First-principles data

| compound | symmetry | method | result |
|---|---|---|---|
| Ta3SeI7 | P3m1, trigonal | r2SCAN+D3 | formation energy -0.61 eV/atom |
| Sb2Te3 | P4/m, tetragonal | r2SCAN+D4 | magnetic moment 0.00 μB/atom |